DFT results

r2SCAN+U run on Na4NiRuO6 (#5) finished: mean free path at which the normalized cumulative κph reaches 0.5 at room temperature in r²SCAN+U BTE calculations = 15.1 nm, four-phonon contribution to the total scattering rate of heat-carrying phonons at room temperature (BTE, r2SCAN+U) = 9.3 %
r2SCAN+rVV10 run on ReTeSe (#216) finished: atomic volume = 22.3 A^3/atom
HSE run on tetragonal SnO finished: calculated band gap = 0.61 eV [experimental value: band gap 0.7 eV (indirect, approximate)]
r²SCAN run on Mo8BS16Br3 (#155), carriers: electrons, per-atom: 0.05 finished: SC transition temperature (r2SCAN, electron-doped, 0.05 e⁻/atom) = 30.2 K, r2SCAN-based critical temperature for superconductivity in anisotropic theory under n-type doping of 0.05 electrons per atom = 28.0 K, r2SCAN λep at 0.05 e⁻/atom doping = 2.61, logarithmic moment ω_log of the r2SCAN Eliashberg spectral function at a doping level of 0.05 e⁻/atom = 12.4 meV
r2SCAN+rVV10 run on RbAlTe2(100) slab (#140) finished: surface energy = 0.31 J/m^2
r²SCAN run on TiNiPd2 (Cmcm), (110) surface, no spin finished: surface energy = 2.10 J/m^2
r²SCAN run on Co2B(211) slab (#140) finished: work function φ = 4.95 eV
Boltzmann equation in r2SCAN run on Li4Cu2TaVS8 (#115), temperature: 300 finished: mean κ_lat at room temperature obtained by solving the phonon Boltzmann equation with r2SCAN force constants = 4.24 W/(m·K), lattice thermal conductivity along the least conductive direction at room temperature (r2SCAN) = 2.42 W/(m·K), κL,max/κL,min (r2SCAN, 300 K) = 3.2, mean phonon Γ/ω (r2SCAN, 300 K) = 4.4 %, relative coherence contribution to the lattice thermal conductivity at room temperature (BTE, r2SCAN) = 3.28 %
r2SCAN+U run on MgV4O9 (#85) finished: atomic volume = 11.5 A^3/atom
HSE06 with spin-orbit coupling where it matters, over all directions run on Hf2OS3 (#11), carriers: electrons finished: average electron effective mass = 0.76 m₀
r²SCAN run on Sm5Ir3 (#130) finished: current spin polarisation (positive for majority spin) = 0.00 %, lowest Drude plasma frequency in any crystal direction = 1.52 eV, ħω_p (largest principal component) = 1.70 eV, electron mean free path–resistivity product λρ_0 = 40.4 10⁻¹⁶ Ω m², best-axis ρλ product = 37.5 10⁻¹⁶ Ω m², ρλ along the worst axis = 42.0 10⁻¹⁶ Ω m²
TASK run on Zn5Ga5SbAs4S5 (Pmm2) finished: calculated band gap = 1.16 eV